Calculated properties

At the PBEsol level, NbMo2C3 [P-62c, No. 190] shows a calculated band gap of 0.00 eV.
According to HSEsol, a (10-10) slab of EuHgPb [P63mc, No. 186] (d_slab = 17.2 Å) has a calculated band gap of 0.00 eV.
At the BEEF-vdW level, the (0001) surface of Mg4PdZn2 [R-3m] (21.6 Å film) shows a calculated band gap of 0.00 eV.
At the HISS level, a two-dimensional structure of ThOPo [P4/nmm, No. 129] (2L) shows a calculated band gap of 1.54 eV.
At the HSE06 level, a (10-10) film of Ta2Co3Sn (about 13 Å thick (on the ordered crystal's own axes)) shows a calculated band gap of 0.00 eV.
According to PBEsol, TiRh2 [Cmmm, No. 65] has a calculated band gap of 0.00 eV.
At the PBEsol level, a (110) slab of Cr4N [Fdd2, No. 43] (d_slab = 9.4 Å) shows a calculated band gap of 0.00 eV.
At the HSE06 level, a (11-20) slab of EuCdPb [P63mc, No. 186] (d_slab = 5.0 Å) (remark: doubtful) shows a calculated band gap of 0.34 eV.
According to PBEsol, Ti4AgAl5 [P4/mmm, No. 123] has a calculated band gap of 0.00 eV.
According to PBEsol, TaTe2Se2 [Pma2, No. 28] has a calculated band gap of 0.00 eV.
At the HISS level, a thin (10-10)-oriented layer of HfNbCSn (approximately 8 Å thick, with Pb on the outermost Sn sites) shows a calculated band gap of 0.00 eV.
At the HSE06 level, Pd7CuP2 [I4/mmm] shows a calculated band gap of 0.00 eV.
At the HSE06 level, La4SbTe2Se [P2/m] shows a calculated band gap of 0.00 eV.
According to PBEsol, CdTiTeO6 [P312, No. 149] has a calculated band gap of 1.96 eV.
At the PBEsol level, HfAu2Al [P63/mmc, No. 194] shows a calculated band gap of 0.00 eV.
According to TASK, GaAl2AsSb2 [I-4m2, No. 119] has a calculated band gap of 1.29 eV.